Simulation summary

Q: What does rVV10 give for a sheet of MgBrAt in C2/m, monoclinic (number of layers: 2)?
A: The electron affinity (EA) is 3.3 eV.

Task: estimate the HSE06 result for a sheet of CaGe2As2 in R-3m, rhombohedral (number of layers: 3).
Answer: electron affinity (EA) 3.6 eV

Q: What does HSE06 give for phosphorus on the nitrogen site (P_{N}) in a sheet of HfNAt (on 1 of 8 sublattice sites) (remark: doubtful)?
A: The electron affinity (EA) is 3.8 eV.

Task: estimate the LDA result for a sheet of MnPt3O8 in R-3m, rhombohedral (number of layers: 2) (remark: not the ground state).
Answer: electron affinity (EA) 6.5 eV

Q: What does LDA give for a Sr2CaP4(010) slab in Fdd2, orthorhombic (thickness t = 8.6 Å)?
A: The electron affinity (EA) is 2.4 eV.

Task: estimate the HSE06 result for a silicon(IV) sulfide(100) slab in Pna21, orthorhombic (thickness t = 11.7 Å).
Answer: electron affinity (EA) 4.6 eV

Task: estimate the r2SCAN+D3(BJ)-ATM result for the (100) surface of Ag2GeSSe2 in Cmc21 (18.2 Å film).
Answer: electron affinity (EA) 4.6 eV

Task: estimate the r2SCAN result for the (110) surface of Cu2HgSiS2Se2 in Fmm2 (5.6 Å film).
Answer: electron affinity (EA) 4.7 eV